DFT results

According to r2SCAN+rVV10, the reaction N-H* + RuO4 → N-RuO3(OH)* (with one of the surface's N pulled off it and onto the Ru in the product's settled form) on aminated (001) surface of monoclinic HfO2 with bridging NH2 and OH densities of 3.8 and 3.8 nm⁻², respectively (1.06 nm² supercell) (remark: the slab has a lower form) has a qB(reacting N, TS) from Bader charge analysis of -1.00 e, a qB(reacting H, TS) from Bader charge analysis of 0.54 e, a qB(reacting Ru, TS) from Bader charge analysis of 2.23 e and a qB(reacting O, TS) from Bader charge analysis of -0.81 e.